Computed values

Crystal, Space group, Functional, Fermi velocity [10⁵ m/s]
BaCu₃TeS₂, Ama2, r²SCAN, 3.01
intermetallic La₄Pt₂Au, C2/c, r²SCAN, 2.23